Simulation summary

| Formula | Space group | System | Theory | Remark | Result |
|---|---|---|---|---|---|
| monoclinic La2NiPtZn | Cm | - | HSE06 | - | volume 21.8 Å³ per atom |
| CsYS2O8 | P-3m1 | on the lattice of CsScS2O8 | r²SCAN | - | lowest optical phonon at the zone centre (negative if imaginary) -115.7 cm⁻¹; mean electronic relative permittivity 2.406; long-wavelength refractive index (mean over directions) 1.551; birefringence (extraordinary less ordinary index) 0.004 |
| Y2CuGa | P4/mmm | - | HSE06 | - | computed band gap 0.00 eV |
| zinc-blende mercury sulfide | - | uniaxially strained by -1% along [001] | BLYP | - | lowest optical phonon at the zone centre (negative if imaginary) 132.8 cm⁻¹ |
| Ga2AlP3 | Pmm2 | - | PBEsol | - | formation energy -0.46 eV per atom |
| tetragonal Li2Pd3Zn | P4/mmm | - | r²SCAN | without LO-TO splitting | highest zone-center phonon 438 cm⁻¹ |
| orthorhombic Ga2BNSb2 | Imm2 | - | r²SCAN | - | volume 18.4 Å³ per atom |
| tetragonal ScCoAl5 | P4/mmm | - | PBEsol | - | lowest optical phonon at the zone centre (negative if imaginary) 178.9 cm⁻¹; resistivity from phonons at 300 K (in the basal plane) 8.886 μΩ cm; resistivity from phonons at 300 K (along c) 19.70 μΩ cm; electron-phonon coupling constant λ 0.201; electrons' mean free path at 300 K 15.11 nm |